Computed values

When NaHF2 [R-3m] (-1.2% uniaxial strain along [0001]) is calculated with DFT (PBEsol), the strain energy is 0.381 meV/atom and the uniaxial stress (tension positive) is -0.798 GPa. When C40 TaSi2 [P6422] (-2.25% biaxial strain in the (11-20) plane, other dimensions held) is calculated with MACE-MPA-0 (machine-learned potential), the strain energy is 32.91 meV/atom and the mean in-plane stress (negative in compression) is -17.25 GPa. We ran MACE-MPA-0 (machine-learned potential) on YSc3AlInN6 [Pmm2, #25] (-0.8% strain applied along the [100] axis) and found that its strain energy is 0.824 meV/atom and its uniaxial stress (tension positive) is -2.797 GPa. We ran MACE-MPA-0 (machine-learned potential) on MoZr2TiSi8 [Amm2, #38] (+1.2% shear, axes [100] and [001]) and found that its strain energy is 0.664 meV/atom and its shear component of the stress tensor is 1.145 GPa. We ran PET-OMat-S (machine-learned potential) on Ti4Al2CN [P-3m1, #164] (under biaxial strain of +1.5% in the (0001) plane) and found that its strain energy is 5.733 meV/atom and its mean in-plane stress (negative in compression) is 4.389 GPa. When In2Cu [Fm-3m, #225] (+0.8% strain applied along the [001] axis) is calculated with PET-OMat-S (machine-learned potential), the strain energy is 0.253 meV/atom and the uniaxial stress (tension positive) is 0.453 GPa. When a nanosheet of hafnium ditelluride (HfTe2) (+1% in-plane biaxial strain) is calculated with PET-OMat-S (machine-learned potential), the strain energy is 1.245 meV/atom and the avg. in-plane σ2D (tension > 0) is 0.436 N/m. When antifluorite magnesium plumbide (+2% [110] uniaxial strain, lateral dimensions fixed) is calculated with PET-OMat-S (machine-learned potential), the strain energy is 2.178 meV/atom and the uniaxial stress (tension positive) is 1.273 GPa. We ran SevenNet-l3i5 (machine-learned potential) on CeNi4Si [Cmmm, #65] (under biaxial strain of -0.75% in the (001) plane) and found that its strain energy is 1.143 meV/atom and its mean in-plane stress (negative in compression) is -1.785 GPa. When HfZr3C3N [R3m, #160] (ε_biax = +2.4% in the (0001) plane, all other strains zero) is calculated with PET-OMAD-S (machine-learned potential), the strain energy is 22.74 meV/atom and the mean in-plane stress (negative in compression) is 11.67 GPa. We ran PET-OMAD-S (machine-learned potential) on V2SeS [Pmmn] (-0.8% biaxial strain in the (010) plane) and found that its strain energy is 1.189 meV/atom and its mean in-plane stress (negative in compression) is -1.726 GPa. When SbBN2 [R3m, #160] (ε_biax = -2.4% in the (0001) plane, all other strains zero) is calculated with DFT (PBEsol) (remark: doubtful), the strain energy is 21.05 meV/atom.